We ran rev-vdW-DF2//r2SCAN+rVV10 on the reaction SiHMe3 → SiMe3* + H* (dissociative adsorption) on bare Ru(0001) (1.01 nm² cell) (remark: not checked against measurements) and found that its reaction energy from separated reactants to product is -1.75 eV.